compound	symmetry	functional	result
Rh₃Pu₂Si	R3̄m	r2SCAN	magnitude of the Pu spin magnetic moment with spin-orbit coupling 4.22 μB
RaCrN2	Cmce	r2SCAN	magnitude of the Cr spin magnetic moment with spin-orbit coupling 1.06 μB
V2WMn	P4/mmm	r2SCAN	magnitude of the V spin magnetic moment with spin-orbit coupling 1.27 μB; magnitude of the Mn spin magnetic moment with spin-orbit coupling 2.84 μB
Pt₅CoFe₂	Pbam	r2SCAN	magnitude of the Fe spin magnetic moment with spin-orbit coupling 3.46 μB; magnitude of the Co spin magnetic moment with spin-orbit coupling 2.13 μB; magnitude of the Pt spin magnetic moment with spin-orbit coupling 0.40 μB; net spin moment μS from a spin-orbit calculation 10.66 μB per formula unit
PtNi₅	P6̄2m	r2SCAN	magnitude of the Ni spin magnetic moment with spin-orbit coupling 0.82 μB; magnitude of the Pt spin magnetic moment with spin-orbit coupling 0.38 μB; net spin moment μS from a spin-orbit calculation 4.16 μB per formula unit
VNb₂Ta₅	Pbam	r2SCAN	magnitude of the V spin magnetic moment with spin-orbit coupling 1.60 μB
PaSc₂Li₃S₆	C2/m	r2SCAN	magnitude of the Pa spin magnetic moment with spin-orbit coupling 0.82 μB
Co₂MgPbF₈	P2/m	r2SCAN+U	magnitude of the Co spin magnetic moment with spin-orbit coupling 2.63 μB
Pt₁₂RuMg₃	P4/mmm	r2SCAN	magnitude of the Ru spin magnetic moment with spin-orbit coupling 1.87 μB
ReMgLi₄O₆	C2	r2SCAN	magnitude of the Re spin magnetic moment with spin-orbit coupling 0.40 μB
Cm₄O₃Br₄	Pmm2	r2SCAN+rVV10	size of the spin moment μS per curium atom with spin-orbit interaction included 6.15 μB
Y5Os2O12	C2/m	r2SCAN	magnitude of the Os spin magnetic moment with spin-orbit coupling 0.66 μB